Calculated properties

- Zr2Ga (I4/mcm, #140): r2SCAN lightness in the CIE L*a*b* color space 75, a* (CIELAB colour) 1, b* (CIELAB color) -1, CIELAB chroma C* 2
- Na2In2SiS6 (Cc): HSE06 calculated Eg^dir 3.46 eV, calculated Eg^SOC 3.46 eV [experimental value: band gap = 3.27 eV (monoclinic)]
- MgIn4 (C2): r2SCAN density of states at the Fermi level 0.43 per eV per atom
- Ca3AgBi3 (C2/m, #12): r2SCAN+rVV10 average QTAIM charge of Ca 1.38 e, average QTAIM charge of Ag -0.44 e, average QTAIM charge of Bi -1.23 e
- SrGeTeO6 (P-31c, #163): r2SCAN mh* (ab plane) 7.9 m_0, hole mass parallel to the c-axis 5.8 m_0
- SrAs2O4 (C2/m, #12): r2SCAN+rVV10 in-plane conduction-band effective mass 0.82 m_0, n-type DOS effective mass 1.9 m_0, conduction band effective density of states Nc at 300 K 6.5e+19 cm^-3, energy separation to the next conduction band 0.01 eV, hole effective mass 1.5 m_0, in-plane mh* 1.0 m_0
- Bi3Se4 (C2/m): r2SCAN+rVV10 C46 0.7 GPa
- HfS2 (R-3m, #166): r2SCAN+rVV10 splitting of the top two valence bands 0.00 eV